single Pd atom adsorbed on a free-standing 1H-MoS2 monolayer containing one substitutional Re at one Mo site
functional: r2SCAN+rVV10
remark: not checked against measurements
barrier to pass through the sheet from where it lands: 4.71 eV